First-principles data

| crystal | symmetry | system | method | result |
|---|---|---|---|---|
| Au1 Cu1 Sc1 | Cmcm | on the lattice of ScNiCu | r2SCAN+rVV10 | density of states within about 0.2 eV of the Fermi energy 0.454 states/eV per atom |
| Ge1 In1 Sb2 | R-3m | - | LAK | average volume per atom 28 Å³ per atom |
| ordered Ba0.2Sr0.4Ca0.4O | C2/m | - | PBEsol | static εr 31 |
| K2SnBrI3 | Immm | - | LDA | average volume per atom 42 Å³ per atom |
| Cd3 Ni2 Zr1 | P6/mmm | - | r2SCAN | theoretical density 8.541 g/cc; mean distance to the closest neighbouring atom 2.716 Å; lattice constant a 5.344 Å; cell parameter along the c axis 4.290 Å; Cd-site bond length averaged over the 8 nearest neighbours 2.657 Å |
| Al1 As1 Se1 Zn1 | R3m | -0.5% biaxial strain in the (0001) plane | evGW0@PBEsol | computed electronic band gap 2.6 eV |
| 1T-TiS2 | - | +1.12% shear strain between [11-20] and [1-100] | vdW-DF-cx | wavenumber of the lowest-lying optical phonon at the Brillouin zone centre (negative if imaginary) 155.6 cm^-1 |
| Br6 Ga1 Rb1 Zn1 | P312 | - | vdW-DF3-opt2 | bulk modulus 19 GPa |